Ir<sub>4</sub>Ni (Immm, no. 71) was studied in HSE06 hybrid DFT, where its calculated E<sub>gap</sub> equals 0.00 eV.